DFT results

[r²SCAN+rVV10] SrLaPt (No. 59): absorption of a small sphere in water (400 to 700 nm) = 40 μm²/μm³, absorption of a small sphere in water (700 to 1350 nm) = 6.3 μm²/μm³
[r2SCAN] Rb2Na(CO3)2 (R-3m): states at the Fermi level = 0.64 per eV per atom
[r²SCAN+rVV10 shifted to the HSE06 gap] LiGaBr4 (P21/c): onset of direct absorption at 1 per μm = 4.74 eV, calculated onset above band gap = 0.02 eV, onset of direct absorption at 10 per μm = 5.17 eV, direct absorption at 589 nm = 0.00 per μm, efficiency of an ideal solar cell 0.5 μm thick by direct absorption = 0.0 %
[r²SCAN+rVV10] AgSn4Se8 (R-3m) (remark: metallic, and in good metals electrons carry most of the heat): bulk over shear modulus = 1.67, longitudinal sound speed = 3.48 km/s, transverse sound speed = 2.01 km/s, mean sound speed = 2.23 km/s, Debye temperature = 224 K, minimum lattice thermal conductivity = 0.48 W/(m K)
[r²SCAN+rVV10] C8H4F6N4Zn (P64): electrons per atom (filled shells, H 1s) = 0.7, band centre from the valence band top (filled shells, H 1s) = -6.16 eV, electrons per atom (filled shells, F 2p) = 5.1, band centre from the valence band top (filled shells, F 2p) = -5.79 eV
[HSE06] Ba2Cu3O4F2 (No. 139): calculated least direct gap = 3.51 eV
[r²SCAN+rVV10] C4H6N2O4S (No. 2): mean electron mass = 3.10 electron masses
[HSE06] NaO2 (No. 61): calculated band gap = 2.11 eV